DFT results

Na2CdUSe4 in P2/m
functional: r2SCAN+rVV10
magnetization: 0.12 T

Ca2MnV2O8·2H2O in P-1, No. 2
functional: r2SCAN+U
magnetization: 0.28 T

Ba3Rh2IrO9 in R-3m
functional: r²SCAN
magnetization: 0.056 T
P(EF): -82 %

NaTl2NpCl6 in C2/m, No. 12
functional: r2SCAN+U
magnetization: 0.15 T

ZrV3O9 in Cc, No. 9
functional: r2SCAN+U
magnetization: 0.053 T

Fe14ZnGe in Cmmm
functional: r²SCAN
magnetization: 2.23 T
P(EF): -33 %

SrPaF6 in Fm-3m, No. 225
functional: r²SCAN
magnetization: 0.059 T

Nb4FeP in P4/mcc, No. 124
functional: r²SCAN
magnetization: 0.16 T
P(EF): -1 %

Na2CuVF7 in Pnma, No. 62
functional: r2SCAN+U
magnetization: 0.085 T

La12ScIn3 in P4/mmm, No. 123
functional: r²SCAN
magnetization: 0.008 T
P(EF): 4 %

V2Ru3Ge in Cmmm
functional: r²SCAN
magnetization: 0.10 T
P(EF): 72 %

AgPb3Br6Cl2 in C2/m
functional: r2SCAN+rVV10
magnetization: 0.029 T
P(EF): -47 %

cubic Laves phase CaIr2
functional: r²SCAN
magnetization: 0.098 T
P(EF): 2 %

CdRhF6 in R-3, No. 148
functional: r²SCAN
magnetization: 0.11 T

EuRu4B4 in I4_1/acd, No. 142
functional: r²SCAN
magnetization: 0.63 T
P(EF): 41 %

Ti4NbRu in C2/m, No. 12
functional: r²SCAN
magnetization: 0.032 T
P(EF): 3 %

Rb2Cr2O(AsO4)2 in Pnma, No. 62
functional: r2SCAN+U
magnetization: 0.077 T

La2Ni3IrAs4 in P-4m2, No. 115
functional: r²SCAN
magnetization: 0.083 T
P(EF): 18 %

Rb2PbRh3F12 in R-3m
functional: r²SCAN
magnetization: 0.040 T
P(EF): 100 %

Sr2AgOsO6 in P-1, No. 2
functional: r²SCAN
magnetization: 0.085 T
P(EF): 100 %

KEu(NH2)4 in C2/c, No. 15
functional: r²SCAN
magnetization: 0.44 T

EuAuP in P6_3/mmc, No. 194
functional: r²SCAN
magnetization: 1.24 T
P(EF): 88 %

Sc4Fe2In5 in P2/m
functional: r²SCAN
magnetization: 0.13 T
P(EF): -30 %

Rb6I2BrCl2 in C2/m
functional: r2SCAN+rVV10
magnetization: 0.023 T
P(EF): 42 %